orthorhombic Y₃GaC in No. 62
functional: DFT (r2SCAN)
crystallographic density Dx: 5.09 g/cm3
cohesion energy: 5.18 eV per atom
D(EF): 0.06 per eV per atom

Mg4W3O14 in C2/c
functional: r²SCAN+U
heat of formation: -2.42 eV per atom

Be3N2 in P63/mmc
functional: r²SCAN+rVV10
bulk elastic modulus: 224 GPa

orthorhombic RbNaTiGeO₅ in No. 39
functional: DFT (r2SCAN)
heat of formation: -2.32 eV per atom

rhombohedral ordered Ga₀.₅Al₀.₅P (011̄8) surface in No. 160
functional: DFT (r2SCAN)
surface energy per unit area: 0.98 J/m2

tetragonal LuPt₅Si (1 1 3) surface in No. 123
functional: DFT (r2SCAN)
workfunction: 5.03 eV

luzonite-type In₀.₂₅Ga₀.₇₅N
functional: DFT (r2SCAN)
net magnetization: 0.00 Bohr magnetons per atom

orthorhombic LiCu₂PS₄ in No. 31, Ni_Cu
functional: r²SCAN, against HSE06's band edges
donor depth below Ec: 2.09 eV
defect acceptor level above the valence band edge: 1.81 eV
energy separation between the deepest defect level and the nearest band edge: 0.95 eV
peak position of the acceptor luminescence band: 1.59 eV
classical capture barrier height in the configuration coordinate diagram: 2.77 eV

GaAl3Te6 in P-1
functional: DFT (r2SCAN)
net magnetization: 0.00 Bohr magnetons per atom

triclinic MgFe₅O₉ in No. 2
functional: r²SCAN+U
cell volume per atom: 10.1 Å^3/atom

triclinic TlLa₁₆Ir₁₅O₄₈ (1 0 1) surface in No. 2
functional: DFT (r2SCAN)
remark: may be polar
surface energy per unit area: 1.27 J/m2

monoclinic Sc₂RuGe₂ in No. 12
functional: DFT (r2SCAN)
cell volume per atom: 18.0 Å^3/atom

α-lithium magnesium nitride (1 1 0) surface in No. 216
functional: DFT (r2SCAN)
r2SCAN molecular adsorption energy of H₂: -0.09 eV

monoclinic Y₃W₂SbO₁₂ in No. 3
functional: DFT (r2SCAN)
cell volume per atom: 12.6 Å^3/atom

rhombohedral Li₃Sr₃Nd₃Mg₁₇Zn₃ in No. 160
functional: DFT (r2SCAN)
cell volume per atom: 25.0 Å^3/atom

rhombohedral AcBN₂ in No. 167
functional: r²SCAN+rVV10
calculated Eg (direct): 2.48 eV